Calculated properties

| Compound | Case | Method | Remark | Result |
|---|---|---|---|---|
| TiSi$_{2}$(111) surface reaction Ti(CH$_{3}$)Cl$_{3}$* → Ti(CH$_{3}$)Cl$_{2}$* + Cl* (C54 structure, Si-terminated slab, 17.6 at./nm² of preadsorbed Ti) | surface cell area 1.36 nm² | harmonic transition-state theory on optB88-vdW//rev-vdW-DF2 | the same calculation in rev-vdW-DF2 missed its lab check on clean surfaces' barriers; the program warned about an electronic state; may be too fast, as any rise to the separated fragments isn't counted | base-10 logarithm of the reactive sticking coefficient at 300 °C 0.0 |
| the reaction CH3CH(CH3)OH* → CH3CH(CH2)OH* + H* on Mo(110) precovered with 3.6 PF3 per nm² | 1.12 nm² cell | harmonic transition-state theory on RPBE//rev-vdW-DF2 | any barrier to entering the layer is left out; may be too fast, as any rise to the separated fragments isn't counted | log10 of the probability of reaction per impinging gas molecule at 300 °C, provided the layer does not block it -11.0 |